First-principles data

| crystal | symmetry | system | theory | remark | result |
|---|---|---|---|---|---|
| CoV₃ | Pm-3n | +0.8% biaxial strain in the (001) plane | DFT (PBE) | doubtful | density of electronic states g(E) within roughly 0.2 eV on either side of the Fermi level 0.776 states/eV per atom |
| C₆Si₅Sn | P3m1 | - | DFT (PBEsol) | - | V/N 11.2 Å³/atom |
| MnAlSn | P4/nmm | - | DFT (PBE) | - | ΔHf -0.08 eV per atom |
| BaCr₄O₈ | R-3 | - | PBE+U | - | ΔHf -2.35 eV per atom |
| AsGaIn₃P₃ | R3m | +2% biaxial strain in the (0001) plane | MACE-MPA-0+D3(BJ) (machine-learned potential) | - | total energy per atom referenced to zero strain 7.994 meV/atom; mean in-plane stress (negative in compression) 2.484 GPa |
| Bi₄CrMo | C2 | +2% uniaxial strain along [001] | DFT (PBEsol) | - | V/N 25.5 Å³/atom |
| Mg2VO4 | Fd-3m | spins alternating (001) planes | revPBE | - | net magnetic moment μ 0.00 Bohr magnetons per atom |
| K2CuFeH6 | P4/mmm | - | AM05 | - | ΔHf 0.01 eV per atom |
| MgSSeZn | Pmm2 | +2% uniaxial strain along [001], other dimensions held | DFT (PBE) | - | electron effective mass m* 0.17 m₀ |
| BaSr2Hf3O9 | P-3m1 | - | DFT-LDA | doubtful: it includes the strain energy of another functional's geometry | ΔHf -3.76 eV per atom |
| IrPt3GeSi3 | R3 | at 4.5 GPa | DFT (PBEsol) | - | density of electronic states g(E) within roughly 0.2 eV on either side of the Fermi level 0.260 states/eV per atom |
| AgAl | R-3m | -3% uniaxial strain along [1-100] | DFT (PBEsol) | - | unit cell dimension c 13.21 angstrom; mass per unit volume 6.938 g cm⁻³; nearest-neighbor distance averaged over all atoms 2.723 angstrom; min. Ag–1NN distance 2.723 angstrom; first-shell Ag bond distance (max.) 2.994 angstrom; average transverse strain 1.409 % |
| BiSbS3 | - | sheet | PBE+D3(BJ) | - | electron effective mass m* 0.18 m₀ |
| Zn2SSe | P3m1 | +2.25% biaxial strain in the (0001) plane, other dimensions held | MACE-MPA-0 (machine-learned potential) | - | total energy per atom referenced to zero strain 9.789 meV/atom; mean in-plane stress (negative in compression) 2.996 GPa |
| CaO₆Sc₂Zr | P4/mmm | - | SevenNet-0+D3(BJ) (machine-learned potential) | without LO-TO splitting | ω_max(Γ) 810 cm^-1 |
| GaInN₂ | R3m | +2.25% biaxial strain in the (0001) plane, other dimensions held | GFN1-xTB (tight binding) | - | total energy per atom referenced to zero strain 9.021 meV/atom; mean in-plane stress (negative in compression) 4.045 GPa |
| WReO6 | P4/mmm | -3.6% biaxial strain in the (001) plane, other dimensions held | DFT (PBE) | - | nearest-neighbor distance averaged over all atoms 1.842 angstrom; first-shell O bond distance (max.) 1.927 angstrom |
| Co₃FeNi₃Pt | Pmm2 | -2.4% uniaxial strain along [010] | EAM (force field) | - | V/N 11.2 Å³/atom |
| O₆Si₂Zr | C222 | - | DFT (PBE) | doubtful | harmonic average of the effective mass of holes over crystal directions 1.894 m₀ |
| CrMo₂P₄Ta | Pmm2 | - | LAK | - | theoretical band gap Eg 0.00 eV |
| NbRu₄Ta₃ | I4/mmm | at 8 GPa | DFT (PBE) | - | V/N 15.6 Å³/atom |
| Bi₂Mg₄Se | P4/mmm | - | PET-OMat-S (machine-learned potential) | - | V/N 29.1 Å³/atom |
| AlN₄Sc₃ | C2/m | -1.6% biaxial strain in the (001) plane | PET-OMat-S (machine-learned potential) | - | lowest zone-centre optic mode frequency (negative when imaginary) 155.4 cm^-1 |
| GaInP₂ | P3m1 | - | DFT-LDA | - | V/N 22.2 Å³/atom |